Calculated properties

formula  symmetry  case  method  result
rhombohedral La2CoMnO6  -  transition: Curie  r2SCAN+U fit to orders  Curie-Weiss temperature by the fit to orders 354 K; magnon bandwidth by the fit to orders 135 meV; spin-wave stiffness by the fit to orders 123 meV Å²
RbFe2Cl6  No. 187  transition: Néel  r2SCAN+U fit to orders  Curie-Weiss temperature by the fit to orders 799 K
Cs4CaCr3I12  No. 204  transition: Curie  r2SCAN fit to orders  Curie-Weiss temperature by the fit to orders 544 K; magnon bandwidth by the fit to orders 141 meV; spin-wave stiffness by the fit to orders 406 meV Å²
Li2Mn9O16  No. 81  transition: Curie  r2SCAN+U fit to orders  Curie-Weiss temperature by the fit to orders -3 K